Computed values

Compound; Symmetry; Case; Method; Remark; Result
Al5O9B (010); Cmc21; outermost layer Al, subsurface half a plane of O, B, half a plane of O and 2 Al, from the bulk band edges; HSE06 hybrid DFT; -; EA 2.4 eV
C12H12Br3N2Sb; P-1; (001) surface, ending in Br over HBr, from the bulk band edges; HSE06 hybrid DFT; -; EA 2.8 eV
1:2 ordered perovskite Nb2MgBa3O9; -; Mg on the Ba site, Wyckoff 2d, x = 1/3, y = 2/3, z = 0.33, chemical potentials most favourable to this defect; r2SCAN with HSE06 band edges; further charges may be stable; energy of defect formation with the Fermi level at the gap centre 1.96 eV
Mn3O5B (001); Pbam; outermost layer Mn3O6B2, subsurface Mn3O4, from the bulk band edges; r2SCAN+U; -; ionization potential (IP) 4.8 eV
IrErGe2 (100); Immm; outermost layer IrErGe2, subsurface IrErGe2; r2SCAN meta-GGA; -; work function Φ 4.4 eV
SrY2O4; Pnma; Sr vacancy, in the growth that favours it most; r2SCAN with HSE06 band edges; further charges may be stable; "charge-state +2 formation energy (EF at the VB maximum) 2.94 eV; charge-state 0 formation energy (EF at the VB maximum) 3.79 eV; charge-state -1 formation energy (EF at the VB maximum) 4.29 eV; charge-state -2 formation energy (EF at the VB maximum) 5.22 eV"
Nb2HfC2; Immm; -; r2SCAN meta-GGA; -; "total DOS at the Fermi energy calculated with SOC 0.27 per eV per atom; cohesive energy including spin-orbit coupling 7.54 eV atom⁻¹"
OsLa6I10 (011); P-1; outermost layer I, subsurface I (out of LaI), I, La (out of LaI), La and La; r2SCAN+rVV10; -; displacement of surface iodine atoms away from the middle of the slab 0.02 Å
MgEr2Se4; Fd-3m; Al at the Mg position; r2SCAN+rVV10 with HSE06 band edges; 4f levels left out; "ε(1+/0) − Ev 2.15 eV; Ec − ε(1+/0) 0.03 eV"
GaZn2O2N (110); Cmc21; outermost layer ZnGaON, subsurface ZnGaON, from the bulk band edges; HSE06 hybrid DFT; -; EA 4.2 eV
Dy2OS2; Pnma; O on the S site, 4c lattice site at (0.4, 0.25, 0.01) in reduced coordinates; HSE06 hybrid DFT; 4f levels left out; "ε(1+/0) − Ev 0.00 eV; Ec − ε(1+/0) 3.13 eV"
wurtzite-stannite MnCu2GeS4 (110); -; outermost layer MnS, subsurface CuS; r2SCAN meta-GGA; -; E_surf 0.4 J m-2
SbPS4; P-1; interstitial S; r2SCAN+rVV10 with HSE06 band edges; -; "no. of unpaired electrons for defect charge +2 0.00; no. of unpaired electrons for defect charge +1 1; no. of unpaired electrons for defect charge 0 0.00; no. of unpaired electrons for defect charge -2 0.00"
cubic Cu3N; -; Li at the Cu position, chemical potentials set by the host's decomposition products; r2SCAN with HSE06 band edges; Its formation energy is below zero at every Fermi level, so either the crystal takes up this defect in bulk, or a competing phase that would limit it isn't listed; energy of defect formation with the Fermi level at the gap centre -0.59 eV
Be2ZnSe3; Cc; F at the Se position, 4a (0.14, 0.1, 0.39), allowed μi giving the lowest defect ΔHf; r2SCAN with HSE06 band edges; -; "charge-state +1 formation energy (EF at the VB maximum) 0.43 eV; charge-state 0 formation energy (EF at the VB maximum) 2.66 eV; charge-state -1 formation energy (EF at the VB maximum) 4.37 eV"
Al7BN8; Cm; Sb at the Al position, Wyckoff position 4b at (0.34, 0.24, 0.17); HSE06 hybrid DFT; -; "ε(2+/1+) − Ev 2.73 eV; Ec − ε(2+/1+) 2.32 eV; ε(1+/0) − Ev 2.80 eV; Ec − ε(1+/0) 2.26 eV; ε(0/2-) − Ev 4.44 eV; Ec − ε(0/2-) 0.62 eV"
V2ZrCaO8; I-4m2; vanadium monovacancy, Wyckoff position 2b at (0, 0, 0.5); r2SCAN with HSE06 band edges; -; "ε(3+/2+) − Ev 0.85 eV; Ec − ε(3+/2+) 3.13 eV; ε(2+/1+) − Ev 1.78 eV; Ec − ε(2+/1+) 2.20 eV; ε(1+/1-) − Ev 2.41 eV; Ec − ε(1+/1-) 1.57 eV"
La6Ir2O; P21/c; (001) surface, ending in half a plane of O over 2 La; r2SCAN meta-GGA; -; E_surf 0.8 J m-2
ErNaO2; C2/c; Cr at the Er position, Wyckoff position 4e at (0, 0.31, 0.25); r2SCAN with HSE06 band edges; 4f levels left out; "ε(0/1-) − Ev 4.53 eV; Ec − ε(0/1-) 1.34 eV; ε(1-/2-) − Ev 5.72 eV; Ec − ε(1-/2-) 0.15 eV"
RuSc3C4 (20-1); C2/m; outermost layer 2 C, subsurface Sc and Ru; r2SCAN meta-GGA; -; work function Φ 4.2 eV
Na2CrO4·4H2O (011); P21/c; outermost layer H, subsurface half a plane of O, half a plane of O, H, NaH2 and OH2, from the bulk band edges; r2SCAN meta-GGA; -; ionization potential (IP) 7.2 eV
LiYbAs; Pnma; (001) surface, ending in Li over As; r2SCAN meta-GGA; -; work function Φ 3.0 eV
K2Si2O5; Cc; Al at the Si position, 4a (0.1, 0.27, 0.22), allowed μi giving the lowest defect ΔHf; r2SCAN with HSE06 band edges; -; "charge-state +1 formation energy (EF at the VB maximum) 2.39 eV; charge-state 0 formation energy (EF at the VB maximum) 1.96 eV; charge-state -1 formation energy (EF at the VB maximum) 3.89 eV"
HfBaN2; P4/nmm; interstitial Hf; HSE06 hybrid DFT; further charges may be stable; "ε(1+/0) − Ev 2.29 eV; Ec − ε(1+/0) 0.00 eV"